Calculated properties

crystal & symmetry & case & measured & theory & remark & result \\
\hline
O4 Si1 Sn1 (0 1 0) & Cmmm, No. 65 & 9.7 Å thin film & - & DFT (LDA) & doubtful: it includes the strain energy of another functional's geometry & surface energy γ 1.59 J m⁻² \\
CsCl-type ScRu (1 1 0) & - & 11.2 Å thin film & - & DFT-PBEsol & - & surface energy γ 2.02 J m⁻² \\
monoclinic Ga2Se3 & - & neutral Ga-site vacancy (site 2 of 2), Se-rich limit, 30-atom supercell & - & DFT-PBEsol & - & formation enthalpy 1.44 eV \\
cubic BaSnO3 & - & Cl replacing O, substituted fraction x = 1/24 & - & LAK & doubtful: it includes the strain energy of another functional's geometry & energy of substitution 4.07 eV \\
Ge1 Si1 W1 & I4mm, No. 107 & In replacing Si, 11.1% In substitution & - & DFT-r2SCAN & - & a-axis length 3.288 angstrom; c-axis length 8.086 angstrom; average nearest-neighbor distance at the 10-coordinate dopant site 2.748 angstrom; volumetric strain based on volume per atom 2.411 % \\
Pb1 Se2 Ta1 (11-20) & P-6m2, No. 187 & 7.0 Å thin film & - & DFT-PBEsol & - & WF 4.37 eV \\
Al1 As1 Ga2 In1 P3 & Pm, No. 6 & neutral As-site vacancy, 32 atoms per supercell & - & DFT-PBEsol & doubtful & net spin magnetization integrated over the cell 0.215 μB; largest on-site spin moment 0.027 μB \\
WTiO4 & Pmma & (100) surface, 7.9 Å film & - & DFT-r2SCAN & - & WF 4.68 eV \\
Rb4HCl3 & P4/mmm & (110) surface, 6.5 Å film & - & HSE06@PBE & - & theoretical Eg (direct) 3.977 eV \\
Ba2 Cu1 Hg1 O4 & P4/mmm, No. 123 & Bi replacing Cu, substituted fraction x = 1/4 & - & DFT (LDA) & - & a-axis length 3.941 angstrom; c-axis length 9.078 angstrom; average nearest-neighbor distance at the 4-coordinate dopant site 2.138 angstrom; volumetric strain based on volume per atom 3.565 % \\
NiAs-type CrTe & P63/mmc & (10-10) surface, 14.0 Å film & - & DFT-r2SCAN & - & magnetic moment per atom 1.99 μ_B/atom \\
C1 N1 Ti2 (10-10) & R-3m, No. 166 & 3.5 Å thin film & - & PET-MAD-S 1.6 (machine-learned potential) & - & surface energy γ 3.05 J m⁻² \\
O6 Ru1 Sr2 Ti1 & I4/m, No. 87 & F replacing O (6-fold site), 16.7% F substitution & - & DFT (LDA) & doubtful & density of states within about 0.4 eV of the Fermi energy 0.362 states/eV per atom \\
Bi1 Sb1 (0 1 0) & P21/m, No. 11 & 11.2 Å thin film & - & rVV10 & - & E_vac − E_CBM 4.52 eV \\
As2 In3 P1 (11-20) & P3m1, No. 156 & 6.4 Å thin film & - & PET-OMAD-S (machine-learned potential) & - & surface energy γ 0.60 J m⁻² \\
Hf2Si & I4/mcm & neutral Si vacancy, 24-atom cell, Si-rich & - & DFT (LDA) & - & formation enthalpy 3.87 eV \\
Ge4 Nb1 Ti1 (0 1 0) & Amm2, No. 38 & 9.3 Å thin film & - & DFT-r2SCAN & - & WF 4.48 eV \\
Al1 Co1 Ni1 (1 1 0) & F-43m, No. 216 & 9.7 Å thin film & - & revPBE & - & WF 4.43 eV \\
Al2O3 & Pnnm & (010) surface, 14.6 Å film & Al2O3 (amorphous): electron affinity 3 eV & HSE06@PBE & - & E_vac − E_CBM 3.87 eV \\
Ca1 P4 Sr1 Zn4 & C2/m, No. 12 & - & - & PET-OMat-S (machine-learned potential) & - & cell volume per atom 20.2 A^3/atom \\
As2 Ga1 In1 & R3m, No. 160 & - & - & DFT-r2SCAN & doubtful: it includes the strain energy of another functional's geometry & formation energy per atom -0.38 eV atom⁻¹ \\
Ga1 In1 Se2 & R3m, No. 160 & - & - & DFT-PBEsol & doubtful: the gap is so narrow that the bands may be inverted & mh* (harmonic average over directions) 0.093 m0 \\
ZrSe3 & P21/m & - & optical gap 1.25 eV (ZrSe3 type) & rev-vdW-DF2 & doubtful: the gap is so narrow that the bands may be crossed or inverted & theoretical energy gap 0.07 eV \\
TiSiN2O & Cm & - & - & DFT-PBE & - & a-axis length 5.367 angstrom; unit-cell edge length b 9.616 angstrom; c-axis length 5.240 angstrom; conventional unit cell angle β 99.61 degrees \\